TaAgLi$_{2}$SeS$_{3}$ (space group Cc) | PBEsol | directional harmonic mean hole mass ⟨1/m$_{h}$*⟩⁻¹: 1.201 mₑ | total energy with respect to the Cm configuration with 100% unlike-atom pairs: 144.8 meV atom⁻¹
AlRu$_{4}$Nb$_{3}$ (space group R$\bar{3}$m) | r2SCAN | lowest zone-centre optic mode frequency (negative when imaginary): 93.98 cm⁻¹
VRbCl$_{6}$ (space group C2/m) | PBEsol (remark: without LO-TO splitting) | ω$_{max}$(Γ): 344 cm⁻¹
Ba2CdS3 (space group P-3m1) | SevenNet-0 (machine-learned potential) | elastic constant C$_{11}$: 51.26 GPa | elastic constant C$_{12}$: 57.57 GPa | elastic constant C$_{13}$: 33.82 GPa | elastic constant C$_{33}$: 65.46 GPa | elastic constant C$_{44}$: 15.02 GPa